First-principles data

At the r²SCAN level, an extra N atom in amorphous Al60Ti40 (in one cell, at the highest saddle of the easiest endless path, with nearby atoms Al 1.83, Ti 1.94, Ti 2.01, Ti 2.14, Ti 2.17 Å away) (remark: a learned potential made the glass; no mode is imaginary here, as the unstable one also moves the host) shows a vibrational frequency of N in the fixed host (lowest of three modes) of 273 cm⁻¹, a vibrational frequency of N in the fixed host (middle of three modes) of 381 cm⁻¹ and a vibrational frequency of N in the fixed host (highest of three modes) of 662 cm⁻¹.
At the HSE level, Ca on Y's site next to F on O's site in cubic Y2O3 (Ia-3) (charge +1, spin 1/2, on the Y site with 6 O at a mean 2.28 Å, about C1 symmetry, nucleus: O with 3 Y at 2.31 to 2.55 Å and 1 Ca at 2.48 Å, with the most spin) shows a net p spin on the atom (in its PAW sphere) of 0.631 electrons.